First-principles data

Calculations on TaVP2 (Pmc21) with PBEsol+DMFT yield a largest lasting moment of a d shell in the paramagnet of 0.253 μB, a largest instantaneous moment of a d shell of 1.866 μB and a mass enhancement of the quasiparticles of 1.208.
With DFT (r2SCAN), we obtain for sodium monouranate (I4/mmm) a density of 5.277 g/cm³, a mean distance to the nearest neighbour of 2.074 Å, a lattice constant a of 4.335 Å, a lattice constant c of 11.65 Å and a mean distance from the Na site to its 9 nearest neighbours of 2.835 Å. In the lab, Na2UO4 (orthorhombic, Fmmm) shows a density of 5.51 g/cm³.
Calculations on Ta3W2V (P4/mmm) with SevenNet-l3i5 (machine-learned potential) yield a shear modulus (Hill average) of 50.20 GPa, a Young's modulus (Hill average) of 140.6 GPa, an elastic constant C11 of 303.2 GPa, an elastic constant C12 of 198.9 GPa, an elastic constant C13 of 200.2 GPa and an elastic constant C33 of 312.0 GPa.
Calculations on Lu2NS (R3m) with DFT (LDA) yield a density of states within about 0.2 eV of the Fermi level of 0.395 states/eV per atom and a mean Fermi velocity of 4.200 10⁵ m/s.